First-principles data

r2SCAN run on BaSi on amorphous Al2O3 (remark: a learned potential made the glass) finished: separated-electrode WF = 2.32 eV, work of adhesion W_ad for rigid separation = 1.67 J m⁻²
r2SCAN run on La₃Pt on HfO₂ (remark: a learned potential made the glass) finished: separated-electrode WF = 2.66 eV
r2SCAN run on SnZn on ZrO₂ (remark: a learned potential made the glass) finished: separated-electrode WF = 4.14 eV, work of adhesion W_ad for rigid separation = 0.716 J m⁻²
r2SCAN run on Pt₃Ni on HfO₂ (remark: a learned potential made the glass) finished: separated-electrode WF = 5.16 eV, work of adhesion W_ad for rigid separation = 1.85 J m⁻²
r2SCAN run on AuPt on HfSiO₄ (remark: a learned potential made the glass) finished: separated-electrode WF = 5.23 eV, work of adhesion W_ad for rigid separation = 0.457 J m⁻²
r2SCAN run on TiSi3 on amorphous ZrO2 (remark: a learned potential made the glass) finished: separated-electrode WF = 4.22 eV, work of adhesion W_ad for rigid separation = 1.89 J m⁻²
r2SCAN run on Be₃Hf on ZrO₂ (remark: a learned potential made the glass) finished: separated-electrode WF = 3.83 eV, work of adhesion W_ad for rigid separation = 3.94 J m⁻²
r2SCAN run on Ru on amorphous HfSiO4 (remark: a learned potential made the glass) finished: separated-electrode WF = 4.51 eV, work of adhesion W_ad for rigid separation = 1.02 J m⁻²
r2SCAN run on PbPt on ZrO₂ (remark: a learned potential made the glass) finished: separated-electrode WF = 3.83 eV, work of adhesion W_ad for rigid separation = 0.325 J m⁻²
r2SCAN run on Ir on Al₂O₃ (remark: a learned potential made the glass) finished: separated-electrode WF = 5.19 eV, work of adhesion W_ad for rigid separation = 1.41 J m⁻²
r2SCAN run on Cu on Al₂O₃ (remark: a learned potential made the glass) finished: separated-electrode WF = 4.30 eV, work of adhesion W_ad for rigid separation = 1.10 J m⁻²
r2SCAN run on Au3Ta on amorphous ZrO2 (remark: a learned potential made the glass) finished: separated-electrode WF = 4.62 eV, work of adhesion W_ad for rigid separation = 1.43 J m⁻²
r2SCAN run on Ag₃Ti on ZrO₂ (remark: a learned potential made the glass) finished: separated-electrode WF = 3.73 eV, work of adhesion W_ad for rigid separation = 1.87 J m⁻²
r2SCAN run on Al₃Pt on HfO₂ (remark: a learned potential made the glass) finished: separated-electrode WF = 4.14 eV, work of adhesion W_ad for rigid separation = 2.22 J m⁻²